r2SCAN on HSE06 geometries gives C incorporated on the Al sublattice next to Cl incorporated on the O sublattice (CAl–ClO) in corundum (Al<sub>2</sub>O<sub>3</sub>) (charge +1, spin 1/2, about C1 symmetry, nucleus: Al with 6 O at 1.81 to 2.04 Å, 3.03 Å from the atom with the most spin) a ²⁷Al C<sub>Q</sub> of 3.60 MHz and an integrated spin magnetization in the atom's Voronoi volume of 0.008 electrons.
PBEsol on HSE06 geometries predicts that Pt incorporated on the Al sublattice (PtAl) in AlN (charge -2, spin 1/2, about C1 symmetry, nucleus: Al with 4 N at 1.88 to 1.89 Å, 5.08 Å from the atom with the most spin) has a ²⁷Al C<sub>Q</sub> of 0.24 MHz and an integrated spin magnetization in the atom's Voronoi volume of 0.004 electrons.